{"compound": "interstitial F at the tetragonal MoSi₂(110)/Ru(0001) coincidence interface", "system": "most stable interstitial site, one solute atom per 1.24 nm², matched at 7:19 surface cells, rotated by 4.2°, Ru strained by 1.6% and 1.3%", "method": "DFT (r2SCAN)", "remark": "not checked against measurements; an idealized interface, with no sites tried inside the Ru", "segregation energy from an interstitial site in bulk MoSi2 (negative if bound) [eV]": -2.24}